Relaxed structures from a DFT study of the reaction RuCl2(CO)3* + H* → RuCl(CO)3* + HCl* on Al-terminated RuAl(100) precovered with 13.0 H per nm²

They can include metastable forms and reference structures, such as a clean host or a free molecule. Learned potentials proposed many of the starting structures, and made any amorphous part.

A slab (Al48H14Ru36), relaxed in rev-vdW-DF2 with the first 48 atoms held:
98
Lattice="10.7907 0 0 -4.1503 9.9606 0 0 0 27.5" pbc="T T F"
Al 0 0 6
Al 4.15 0.83 6
Al 8.3 1.66 6
Al 1.66 2.49 6
Al 5.81 3.32 6
Al -0.83 4.15 6
Al 3.32 4.98 6
Al 7.471 5.81 6
Al 0.83 6.64 6
Al 4.98 7.471 6
Al -1.66 8.3 6
Al 2.49 9.131 6
Ru 2.075 0.415 7.496
Ru 6.225 1.245 7.496
Ru -0.415 2.075 7.496
Ru 3.735 2.905 7.496
Ru 7.886 3.735 7.496
Ru 1.245 4.565 7.496
Ru 5.395 5.395 7.496
Ru -1.245 6.225 7.496
Ru 2.905 7.056 7.496
Ru 7.055 7.886 7.496
Ru 0.415 8.716 7.496
Ru 4.565 9.546 7.496
Al 0 0 8.993
Al 4.15 0.83 8.993
Al 8.3 1.66 8.993
Al 1.66 2.49 8.993
Al 5.81 3.32 8.993
Al -0.83 4.15 8.993
Al 3.32 4.98 8.993
Al 7.471 5.81 8.993
Al 0.83 6.64 8.993
Al 4.98 7.471 8.993
Al -1.66 8.3 8.993
Al 2.49 9.131 8.993
Ru 2.075 0.415 10.489
Ru 6.225 1.245 10.489
Ru -0.415 2.075 10.489
Ru 3.735 2.905 10.489
Ru 7.886 3.735 10.489
Ru 1.245 4.565 10.489
Ru 5.395 5.395 10.489
Ru -1.245 6.225 10.489
Ru 2.905 7.056 10.489
Ru 7.055 7.886 10.489
Ru 0.415 8.716 10.489
Ru 4.565 9.546 10.489
Al 4.175 0.805 11.937
Al 8.29 1.659 11.94
Al 1.662 2.491 11.921
Al -0.86 4.173 11.941
Al 3.339 5.01 11.94
Al 6.624 9.935 11.937
Al 5.827 3.327 11.979
Al 7.473 5.817 11.991
Al 0.826 6.658 11.988
Al 4.982 7.458 11.993
Al -1.656 8.284 11.987
Al 2.482 9.128 11.991
Ru 2.073 0.421 13.444
Ru 3.741 2.902 13.443
Ru 1.243 4.559 13.446
Ru -0.401 2.081 13.47
Ru 6.23 1.247 13.561
Ru 7.861 3.753 13.569
Ru 5.407 5.393 13.575
Ru -1.249 6.251 13.575
Ru 2.902 7.066 13.57
Ru 7.056 7.875 13.565
Ru 0.417 8.697 13.58
Ru 4.558 9.521 13.556
Al 0.056 0.055 14.707
Al 4.077 0.868 14.706
Al 8.354 1.672 14.69
Al 1.689 2.496 14.737
Al -0.765 4.13 14.707
Al 3.271 4.913 14.7
Al 5.724 3.305 14.994
Al 7.485 5.815 15.019
Al 0.84 6.561 14.997
Al 4.981 7.457 14.998
Al -1.671 8.382 14.997
Al 2.469 9.128 15.006
H 6.296 1.253 15.234
H 7.827 3.729 15.245
H 5.419 5.408 15.245
H -1.269 6.314 15.241
H 2.913 7.077 15.24
H 7.045 7.86 15.235
H 0.436 8.645 15.248
H 4.559 9.522 15.234
H 5.735 3.259 16.597
H 7.524 5.776 16.614
H 0.859 6.514 16.598
H 4.982 7.477 16.597
H -1.7 8.437 16.597
H 2.486 9.221 16.602
